Calculated properties

Calculations on AuCu2Si (Pmmm) with DFT-r2SCAN yield a mean Cu Bader volume of 11.2 Å³, a mean Au Bader volume of 18.2 Å³ and a mean Si Bader volume of 13.4 Å³.

Calculations on Zn5Cu2La5 (C2/m) with DFT-r2SCAN yield a mean La Bader volume of 25.5 Å³, a mean Cu Bader volume of 20.5 Å³ and a mean Zn Bader volume of 25.4 Å³.

Calculations on AlZn2NiLa (Imm2) with DFT-r2SCAN yield a mean La Bader volume of 22.1 Å³, a mean Ni Bader volume of 20.4 Å³, a mean Zn Bader volume of 18.5 Å³ and a mean Al Bader volume of 13.0 Å³.

Calculations on Cs2ZnPo2 (Ibam) with r2SCAN+rVV10 yield a mean Cs Bader volume of 43.1 Å³, a mean Zn Bader volume of 17.6 Å³ and a mean Po Bader volume of 58.1 Å³.

With DFT-r2SCAN, we obtain for GaInF4 (Cmcm) a mean In Bader volume of 29.1 Å³, a mean Ga Bader volume of 6.5 Å³ and a mean F Bader volume of 14.6 Å³.

Calculations on HgCsHF6 (Cm) with DFT-r2SCAN yield a mean Cs Bader volume of 34.9 Å³, a mean Hg Bader volume of 14.3 Å³, a mean H Bader volume of 0.9 Å³ and a mean F Bader volume of 16.0 Å³.

With DFT-r2SCAN, we obtain for Cu7As (Fm-3m) a mean Cu Bader volume of 11.6 Å³ and a mean As Bader volume of 15.7 Å³.

Calculations on AgPdCaGe2 (I-4m2) with DFT-r2SCAN yield a mean Ca Bader volume of 14.3 Å³, a mean Pd Bader volume of 21.4 Å³, a mean Ag Bader volume of 20.1 Å³ and a mean Ge Bader volume of 20.8 Å³.

With r2SCAN+rVV10, we obtain for GeS (P3m1) a mean Ge Bader volume of 21.6 Å³ and a mean S Bader volume of 25.9 Å³.

Calculations on GaIn3Na4O8 (R-3m) with DFT-r2SCAN yield a mean Na Bader volume of 7.9 Å³, a mean In Bader volume of 11.7 Å³, a mean Ga Bader volume of 7.7 Å³ and a mean O Bader volume of 14.4 Å³.

Calculations on ZnSc4C2Sb (P-6m2) with DFT-r2SCAN yield a mean Sc Bader volume of 10.9 Å³, a mean Zn Bader volume of 28.2 Å³, a mean C Bader volume of 18.3 Å³ and a mean Sb Bader volume of 31.6 Å³.

With r2SCAN+rVV10, we obtain for BiLa2As3 (Imm2) a mean La Bader volume of 22.9 Å³, a mean Bi Bader volume of 28.0 Å³ and a mean As Bader volume of 33.4 Å³.

Calculations on MgRu2O6 (P42/mnm) with DFT-r2SCAN yield a mean Mg Bader volume of 4.6 Å³, a mean Ru Bader volume of 9.8 Å³ and a mean O Bader volume of 11.9 Å³.

Calculations on Sn8RuLa4 (Pmm2) with DFT-r2SCAN yield a mean La Bader volume of 24.3 Å³, a mean Ru Bader volume of 22.9 Å³ and a mean Sn Bader volume of 31.3 Å³.

With r2SCAN+rVV10, we obtain for Y6SbAs3Se2 (C2/m) a mean Y Bader volume of 15.9 Å³, a mean Sb Bader volume of 39.0 Å³, a mean As Bader volume of 33.4 Å³ and a mean Se Bader volume of 33.0 Å³.

With r2SCAN+rVV10, we obtain for C2H6N6O2 (Cc) a mean C Bader volume of 6.6 Å³, a mean H Bader volume of 2.9 Å³, a mean O Bader volume of 15.2 Å³ and a mean N Bader volume of 12.8 Å³.

With DFT-r2SCAN, we obtain for RhCr3B3 (Cmcm) a mean Cr Bader volume of 9.5 Å³, a mean Rh Bader volume of 15.1 Å³ and a mean B Bader volume of 8.3 Å³.

Calculations on Ti6SiN4 (Cmcm) with DFT-r2SCAN yield a mean Ti Bader volume of 9.1 Å³, a mean Si Bader volume of 21.4 Å³ and a mean N Bader volume of 11.5 Å³.

Calculations on C7H5BrO2 (P21/c) with r2SCAN+rVV10 yield a mean C Bader volume of 9.5 Å³, a mean H Bader volume of 5.1 Å³, a mean O Bader volume of 16.6 Å³ and a mean Br Bader volume of 31.6 Å³.

Calculations on Ga8Ir3Tm3 (Immm) with DFT-r2SCAN yield a mean Tm Bader volume of 15.4 Å³, a mean Ir Bader volume of 21.3 Å³ and a mean Ga Bader volume of 16.9 Å³.

Calculations on Ca2MnRh4As3 (P-4m2) with DFT-r2SCAN yield a mean Ca Bader volume of 13.1 Å³, a mean Mn Bader volume of 12.7 Å³, a mean Rh Bader volume of 20.0 Å³ and a mean As Bader volume of 19.0 Å³.

With DFT-r2SCAN, we obtain for CePN3 (Cmcm) a mean Ce Bader volume of 16.2 Å³, a mean P Bader volume of 3.6 Å³ and a mean N Bader volume of 15.4 Å³.

With DFT-r2SCAN, we obtain for OsZnYb2O6 (C2/m) a mean Yb Bader volume of 13.3 Å³, a mean Zn Bader volume of 8.4 Å³, a mean Os Bader volume of 10.7 Å³ and a mean O Bader volume of 11.9 Å³.

With DFT-r2SCAN, we obtain for Zn2AgTa (P4/mmm) a mean Ta Bader volume of 16.9 Å³, a mean Ag Bader volume of 17.3 Å³ and a mean Zn Bader volume of 14.2 Å³.